Simulation summary

Mg at the Σ11 [1-10] symmetric tilt grain boundary with (113) boundary plane in fcc Cu, on Cu sites, solute coverage 4.72 atoms/nm² | r2SCAN | smallest distance between an magnesium atom and any copper atom: 2.53 Å | Bader charge of the Mg solute: 1.58 e | increase in normal expansion over the pure, solute-free grain boundary: 0.20 Å